tetragonal Zr3C2N in I4/mmm, no. 139 by r2SCAN-L => energy of formation -1.35 eV per atom
orthorhombic AuRbO2 in Cmcm, no. 63 by HSE06 => computed smallest direct gap 3.687 eV